DFT-r2SCAN run on LaMnCo2 (R-3m) finished: wavelength (dip in reflectance) = 410 nm, reflectance (dip in reflectance) = 43 %
DFT-r2SCAN run on orthorhombic ZnAgSrBa (Amm2, no. 38) finished: wavelength (dip in reflectance) = 480 nm, reflectance (dip in reflectance) = 50 %
r2SCAN+rVV10 run on rhombohedral PdCs6Sb2 (R-3m, no. 166) finished: wavelength (dip in reflectance) = 620 nm, reflectance (dip in reflectance) = 24 %
DFT-r2SCAN run on monoclinic PtPb2SrO6 (P21/c, no. 14) finished: wavelength (dip in reflectance) = 620 nm, reflectance (dip in reflectance) = 14 %
DFT-r2SCAN run on tetragonal Al2Cu4TiSc (P4/mmm, no. 123) finished: wavelength (dip in reflectance) = 510 nm, reflectance (dip in reflectance) = 37 %
DFT-r2SCAN run on HfIrPt2 (P4/mmm) finished: wavelength (dip in reflectance) = 550 nm, reflectance (dip in reflectance) = 47 %
DFT-r2SCAN run on tetragonal Ta2Sr3O2N4 (I4/mmm, no. 139) finished: wavelength (dip in reflectance) = 600 nm, reflectance (dip in reflectance) = 23 %
DFT-r2SCAN run on YPt3P (I4mm) finished: wavelength (dip in reflectance) = 560 nm, reflectance (dip in reflectance) = 41 %
DFT-r2SCAN run on CrIrAl5 (P4/mmm) finished: wavelength (dip in reflectance) = 420 nm, reflectance (dip in reflectance) = 44 %
DFT-r2SCAN run on LaNiIn4 (Pmma) finished: wavelength (dip in reflectance) = 460 nm, reflectance (dip in reflectance) = 57 %
r2SCAN+rVV10 run on SrAg2InSe4 (I-42m) finished: wavelength (dip in reflectance) = 420 nm, reflectance (dip in reflectance) = 26 %
DFT-r2SCAN run on CrFe4Pt (F-43m) finished: wavelength (dip in reflectance) = 530 nm, reflectance (dip in reflectance) = 54 %